First-principles data

clean Cu(100) surface, surface Cu atom (bonded to H and 8 Cu, and to Si of the adsorbate; 0.1 Å above the adsorbate-free surface's top heavy atom; Cu-Cu 2.45 to 2.68 Å, Cu-adsorbate Si 2.41 Å) beside reacted SiH4 (split into SiH2 (on Cu) and 2 × H (on Cu)), coverage 0.99 per nm² / RPBE ΔSCF on r²SCAN+rVV10 geometries (remark: its lab check passed, but had no case like this; other products may be lower) / core-level Cu 2p3/2 binding energy (from the Fermi level, calibrated to one measured line): 932.94 eV / core-level Cu 2p3/2 binding-energy shift (relative to the substrate's own line): 0.13 eV